Calculated properties

Compound & Case & Method & Remark & Electron energy at the peak of the ionisation cross section [eV] \\
\hline
gaseous SnF4(py) & name: tetrafluoro(pyridine)tin & binary-encounter-Bethe (BEB) theory on G0W0 levels//ωB97X-D3(BJ) & not checked against measurements & 92 \\
gaseous dmp & name: 3-dimethylaminopropyl radical & binary-encounter-Bethe (BEB) theory on G0W0 levels//ωB97X-D3(BJ) & not checked against measurements & 73 \\
gaseous NiPr & name: isopropylnitrene & binary-encounter-Bethe (BEB) theory on G0W0 levels//ωB97X-D3(BJ) & not checked against measurements & 77 \\
gaseous B2H6 & name: diborane & binary-encounter-Bethe (BEB) theory on G0W0 levels//ωB97X-D3(BJ) & not checked against measurements & 68 \\